Computed values

TlAlO<sub>2</sub> (R32) was studied in r²SCAN, where its formation energy equals -2.33 eV/atom. Na3LiCd4Al4P8 (P1) was studied in r²SCAN, where its formation energy equals -0.56 eV/atom. Within r²SCAN, K<sub>2</sub>(NO<sub>2</sub>)(NO<sub>3</sub>) (C2) (NSP calculation) is found to have a formation energy of -1.01 eV/atom. Within r²SCAN, Al<sub>3</sub>Si<sub>2</sub>As<sub>3</sub> (Pmn2<sub>1</sub>) is found to have a formation energy of -0.42 eV/atom.